Computed values

Formula  Symmetry  Case  Theory  Remark  Result
intermetallic TaNb3Au6  Amm2  -  GGA-PBEsol  -  bulk modulus 195 GPa
Cs3TeH  Pm-3m  -  LDA  -  calculated band gap 2.06 eV
intermetallic AgCuZnAl  P4mm  -  LDA  doubtful: it includes the strain energy of another functional's geometry  formation energy -0.11 eV per atom
CNV4  C2/m  same cell size and shape as Ta4CN  r²SCAN  -  density of states within about 0.2 eV of the Fermi level 0.765 states/eV per atom; Drude plasma energy (mean over directions) 3.015 eV; resistivity times mean free path, ρλ (mean over directions) 14.67 10⁻¹⁶ Ω m²